DFT results

Q: What does PBE+D3(BJ) give for a neutral sulfur antisite on the tungsten site (S_W) in VWS₄ in P6̄m2 (24-site supercell)?
A: The mean outward relaxation of the nearest neighbours around the defect is 0.024 Å and the greatest distance moved by any host atom is 0.059 Å.

Task: estimate the DFT-PBEsol result for a neutral P vacancy (site 3 of 3) in In7P5As2 in P1 (28-atom cell).
Answer: mean outward relaxation of the nearest neighbours around the defect -0.303 Å and greatest distance moved by any host atom 0.437 Å

Task: estimate the DFT-PBE result for a neutral vacant germanium site (Va_Ge) (next to 4 Si) in SnSi₂Ge₃ in P3m1 (24-site supercell).
Answer: mean outward relaxation of the nearest neighbours around the defect -0.618 Å and greatest distance moved by any host atom 2.070 Å

Task: estimate the DFT-r2SCAN result for a neutral vacant oxygen site (Va_O) (3-fold site) in PbCl2-type ThO₂ (24-site supercell).
Answer: mean outward relaxation of the nearest neighbours around the defect 0.054 Å and greatest distance moved by any host atom 0.077 Å

Q: What does DFT-PBE give for a neutral phosphorus antisite on the cobalt site (P_Co) (site 2 of 2) in Co₃Ni₃P₄ in Pmm2 (30-site supercell)?
A: The mean outward relaxation of the nearest neighbours around the defect is -0.013 Å and the greatest distance moved by any host atom is 0.303 Å.

Task: estimate the DFT-r2SCAN result for a neutral vacant carbon site (Va_C) in Re₂C in P6₃/mmc (24-site supercell).
Answer: mean outward relaxation of the nearest neighbours around the defect -0.004 Å and greatest distance moved by any host atom 0.029 Å

Task: estimate the DFT-PBEsol result for a neutral Cu vacancy (site 2 of 2) in Cu2InAlO4 in P2/m (32-atom cell).
Answer: mean outward relaxation of the nearest neighbours around the defect 0.081 Å and greatest distance moved by any host atom 0.106 Å

Q: What does DFT-r2SCAN give for a neutral vacant arsenic site (Va_As) (next to 3 Al and 1 Ga) in Ga₅AlN₄As₂ in P3m1 (36-site supercell)?
A: The mean outward relaxation of the nearest neighbours around the defect is -0.372 Å and the greatest distance moved by any host atom is 0.478 Å.